Calculated properties

* AlAg2BO4 (I-4, tetragonal), CB electrons: HSE06 + SOC highest power factor over relaxation time (300 K) 2.7 ×10¹⁰ W/(m K² s), highest power factor over relaxation time (600 K) 7.4 ×10¹⁰ W/(m K² s), highest power factor over relaxation time (900 K) 13 ×10¹⁰ W/(m K² s)